Calculated properties

Compound  Space group  Method  Energy of mixing from SiC and SiGe in the F-43m structure [meV/atom]
Si4Ge3C  No. 215  PET-OMAD-S (machine-learned potential)  223.4